{"formula": "thermal atomic layer deposition of rhodium on Rh(100) from (1,3-butadiene)(cyclopentadienyl)rhodium with H2 as the co-reactant", "case": "doses: 10 Pa for 2 s then 100 Pa for 10 s, with 5 s purges", "xc": "a mean-field microkinetic model on r2SCAN+rVV10//rev-vdW-DF2 (worse than guessing on published processes)", "remark": "this model missed its lab check; the precursor already loosens a ligand as it lands; the model has no sink for the precursor's carbon, so any that stays limits growth; no growth of Rh; that may be false, as this functional puts deposition too far uphill; a gap in growth may be false, as a full layer can jam in the model", "net number of Rh atoms deposited per unit area per cycle at 200 °C [atoms/nm²]": 0.00}